Calculated properties

When Hf substituting for Ta in Li2TaSbO6 (R3) (1 in 4) is calculated with mBJ, the total spin moment ms of the cell is 1 Bohr magnetons and the highest spin magnetic moment among all atomic sites is 0.231 Bohr magnetons.

Experiment gives Ni (Fm-3m) a saturation moment per atom of 0.61 μB (fcc, 0 K). When Ni (Fm-3m) is calculated with DFT (r2SCAN), the magnetization M is 0.72 μ_B/atom.